First-principles data

Nb6Cu7 (space group R-3m) was studied in r2SCAN meta-GGA, where its shortest Nb–Nb bond length equals 2.44 angstrom, its shortest Cu–Cu bond length equals 2.46 angstrom and its closest Nb–Cu contact distance equals 2.75 angstrom.
Within r2SCAN meta-GGA, Cu2MgO4 (space group R3m) is found to have a mean atoms-in-molecules (AIM) charge on Cu of 1.40 e, a mean atoms-in-molecules (AIM) charge on Mg of 1.75 e and a mean atoms-in-molecules (AIM) charge on O of -1.14 e.
ordered Sr0.75Ca0.25Rh2 (space group R3m) was studied in r2SCAN meta-GGA, where its elastic tensor component C11 equals 179 GPa, its elastic tensor component C12 equals 97.4 GPa, its elastic tensor component C13 equals 92.2 GPa, its elastic tensor component C33 equals 179 GPa, its elastic tensor component C44 equals 38.9 GPa and its elastic tensor component C14 equals -3.3 GPa.
Y2Pd3Sn5 (space group Cmc21) was studied in r2SCAN meta-GGA, where its cell volume per atom equals 21.9 Å^3/atom.